According to r2SCAN on HSE06 geometries, a Nb–Sc defect pair (NbZr–ScZr) in monoclinic ZrO2 (charge -1, spin 1/2, about C1 symmetry, nucleus: Zr with 7 O at 2.06 to 2.27 Å, 3.32 Å from the atom with the most spin) (remark: hardly checked against measurements for such a metal; the isotropic part lacks core polarization; in a test radical the isotropic part was over 25% off the all-electron value) has an axial ⁹¹Zr hyperfine coupling b (A∥ = a + 2b) of -0.34 MHz.
At the LAK + Landauer transport level, Sn at the Σ9 (221)[1-10] symmetric tilt grain boundary in fcc Rh (substituting for Rh, 4.62 solute atoms per nm²) (remark: the same calculation in r2SCAN missed its lab check on pure metals' clean boundaries; may not be converged) shows a specific resistance added to the clean boundary's of 0.239 fΩ m², a specific resistance of 0.636 fΩ m², a mean electron reflection probability of 59.1 % and a Landauer conductance per area of 0.9299 ×10¹⁵ S/m².
According to HSE06 on r2SCAN geometries, an O atom (bonded to 3 Ga; 2.70 Å from the defect) at an O vacancy holding one H (charge -1; as H on metal; the missing O was bonded to 3 Ga; nearest metals Ga at 1.7 Å, Ga at 1.9 Å, Ga at 2.1 Å, Ga at 3.1 Å and Ga at 3.3 Å) in amorphous Ga2O3 (remark: such values missed their lab check; a learned potential made the glass; metals trap two of the electrons; includes a lasting rearrangement of the glass) has a quadrupole coupling C_Q of ¹⁷O of 6.22 MHz.
According to HSE06, a Cl–Ga defect pair (ClO–GaAl) in alpha-Al2O3 [R-3c] (ground-state configuration in each charge state) (remark: the supercell may bias an open shell's anisotropy; not checked against measurements) has a lowest principal value of the elastic dipole (positive if it expands the crystal) (charge +2, Fermi level at the valence band top) of 18.5 eV, a middle principal value of the elastic dipole (positive if it expands the crystal) (charge +2, Fermi level at the valence band top) of 22.4 eV and a highest principal value of the elastic dipole (positive if it expands the crystal) (charge +2, Fermi level at the valence band top) of 39.3 eV.
At the transition-state theory on RPBE level, a single Ru adatom on Ru(0001) at an S coverage of 0.25 ML (remark: not checked against measurements; functionals disagree on its spin; the added element's arrangement is assumed; the prefactor is assumed, and may be tenfold off) shows a rate per path of hopping in the easiest direction (25 °C) of 470 s⁻¹, a rate per path of hopping in the easiest direction (100 °C) of 63000 s⁻¹, a rate per path of hopping in the easiest direction (250 °C) of 1.8e+07 s⁻¹ and a rate per path of hopping in the easiest direction (400 °C) of 4.6e+08 s⁻¹.
At the r²SCAN level, an In atom (bonded to 6 O; 2.82 Å from the defect) at interstitial H (charge -1; as a hydroxyl; nearest metals Zn at 2.3 Å, Zn at 2.4 Å, In at 2.8 Å, Zn at 3.0 Å and In at 3.0 Å) in non-crystalline In-Zn oxide of metal composition In:Zn = 1:2 (remark: such values missed their lab check, which had only other elements; a learned potential made the glass; it may ionize in a larger cell; metals trap two of the electrons, and in HSE06 such forms are almost never as stable as charge +1) shows a quadrupole coupling C_Q of ¹¹⁵In of 188 MHz and a field-gradient asymmetry η of 0.84.
According to r²SCAN, an In atom (neighbours O at 2.13, 2.14, 2.17, 2.25 and 2.30 Å; H at 1.94 Å; nearest metal In at 3.16 Å; 1.94 Å from the defect) at an O vacancy holding one H (charge 0; as H on metal; the missing O was bonded to 3 In; nearest metals In at 2.0 Å, In at 2.1 Å, Ga at 2.4 Å, In at 2.6 Å and Ga at 3.1 Å) in amorphous indium gallium zinc oxide with an atomic ratio of In:Ga:Zn = 2:3:1 (remark: a learned potential made the glass; it may ionize in a larger cell; this form is never the stable one in HSE06) has a net s spin on the atom (in its PAW sphere) of 0.009 electrons, a net p spin on the atom (in its PAW sphere) of 0.009 electrons and a net d spin on the atom (in its PAW sphere) of 0.003 electrons.
According to ωB97M-V//r2SCAN+rVV10, the reaction Zr* + F* + Ga(NMe2)3(g) → Zr(NMe2)* + GaF(NMe2)2(g) at a top Zr atom (originally bonded to 6 F) on amorphous ZrF4 (in-plane supercell area: 1.39 nm2) (remark: not checked against measurements; one site of one small amorphous model) has a reaction energy of the ligand's uptake of 0.05 eV.
According to HSE06 on r2SCAN geometries, an O atom (bonded to 4 In; 3.26 Å from the defect) at interstitial H (charge -1; as a hydroxyl; nearest metals In at 2.6 Å, In at 2.8 Å, In at 2.8 Å, In at 2.8 Å and In at 2.8 Å) in non-crystalline In-Zn oxide of metal composition In:Zn = 5:1 (remark: such values missed their lab check; a learned potential made the glass; it may ionize in a larger cell; metals trap two of the electrons, and in HSE06 such forms are almost never as stable as charge +1; includes a lasting rearrangement of the glass) has a quadrupole coupling C_Q of ¹⁷O of 2.55 MHz.
At the r²SCAN level, a Cd-for-Al substitution (CdAl) in CuAl2 [I4/mcm] (Δμ_i ≤ 0 and vacancy E_f ≥ 0 as the only bounds on the rich limits, no limits from other compounds) (remark: not checked against measurements) shows a solution energy (Cu-rich, Cd from bulk Cd) of 0.54 eV and a solution energy (Al-rich, Cd from bulk Cd) of 0.78 eV.
At the HSE06 level, a Pd-for-Si substitution (PdSi) in β-Si3N4 (charge -1, spin 3/2, about Cs symmetry, nucleus: N with 3 Si at 1.72 to 1.73 Å, 4.49 Å from the atom with the most spin) (remark: the ground state is unsure) shows a principal ¹⁴N hyperfine value (smallest in size) of 1.17 MHz, a principal ¹⁴N hyperfine value (middle in size) of 1.19 MHz, a principal ¹⁴N hyperfine value (largest in size) of 2.54 MHz and a core-polarization part of the isotropic ¹⁴N hyperfine coupling of -0.39 MHz.
At the r2SCAN+rVV10 level, the band of the O-H stretch of OH bonded to Hf (the higher in wavenumber of 2 such; one mode per cell) at the reacting site before the step O-HfCl(OH)2* + H2O → O-Hf(OH)3* + HCl (earlier: HfCl4 binds at O-H and loses Cl as HCl, then H2O replaces the grafted group's Cl with OH, releasing HCl (twice)) on α-cristobalite SiO2(101) with a single-silanol density of 4.9 nm⁻² (slab model with a cell area of 1.6 nm²) shows a mean length of the stretching bonds of 0.959 Å and a Cartesian force constant between the bond's two atoms (along the bond) of 51.2 eV/Å².
According to HSE06, an Os-for-Ti substitution (OsTi) in rutile TiO2 (charge +2, spin 1, about C2h symmetry, nucleus: O with 3 Ti at 1.90 to 1.97 Å, 5.44 Å from the atom with the most spin, mean of 2 alike) has a principal ¹⁷O hyperfine value (smallest in size) of -0.89 MHz, a principal ¹⁷O hyperfine value (middle in size) of -0.92 MHz, a principal ¹⁷O hyperfine value (largest in size) of -1.18 MHz and a core-polarization part of the isotropic ¹⁷O hyperfine coupling of -0.01 MHz.
At the rev-vdW-DF2 level, the band of the bend of SH bonded to Ge (the higher in wavenumber of 2 such; one mode per cell) at the reacting site before the step S-H* + HfCl4 → S-HfCl3* + HCl on Ge(100)-(2×1) with 0.5 ML SH and 0.5 ML H (one of each on every dimer, SH all on one side of the row) (slab model with a cell area of 1.3 nm²) shows a harmonic wavenumber of 727 cm-1.
At the TASK on r2SCAN geometries level, the F-43m InAs host with scandium incorporated at 3.12% of the indium lattice positions (5.6×10²⁰ cm⁻³) (periodic doping, neutral charge state, lattice vectors held at pristine r2SCAN+rVV10 values, SOC off) (remark: not checked against measurements) shows a mean energy of the Sc d level in the conduction band (above the valence band edge) of 2.47 eV, a bottom of the Sc d level in the conduction band (above the valence band edge) of 2.19 eV, a top of the Sc d level in the conduction band (above the valence band edge) of 3.06 eV, a filling of the Sc d level in the conduction band of 0.0 % and a share on Sc of the Sc d level in the conduction band of 47 %.
At the RPBE//rev-vdW-DF2 level, N adatom on Ir(111) already carrying 7.8 CO species/nm² (periodic surface cell of 1.03 square nanometres) (remark: the same calculation in rev-vdW-DF2 missed its lab check on clean surfaces) shows a formation energy (against NH3(g) and H2(g)) of 1.44 eV and a change in adsorption energy from the clean surface (positive if weaker) of 0.54 eV.